{"formula": "orthorhombic SrO2", "sg": "Cmcm", "xc": "DFT-r2SCAN", "frequency of the lowest Γ-point optical mode (negative values denote imaginary frequencies) [1/cm]": 94.00}